DFT results

- Si3Ge (space group P-4m2) in which Bi replaces 2.08% of the Ge atoms (2.5×10²⁰ cm⁻³), chemically ordered alloy, periodic neutral impurities, r2SCAN lattice of the undoped host, spin-orbit coupling neglected: r2SCAN (remark: the same calculation in HSE06 missed its lab check; the sampled k-points may miss some valleys) height of the Fermi level above the valence band top 0.736 eV, m*_opt (electrons) 0.428 m_e, unscreened plasma frequency 0.900 eV
- SiGe (F-43m) with P on 0.926% of the Ge sites (2.2×10²⁰ cm⁻³), ordered alloy, periodic array of neutral dopants, at the undoped r2SCAN lattice, no spin-orbit coupling: LAK on r2SCAN geometries (remark: the same calculation in HSE06 missed its lab check) height of the Fermi level above the valence band top 1.197 eV, m*_opt (electrons) 0.334 m_e, unscreened plasma frequency 0.947 eV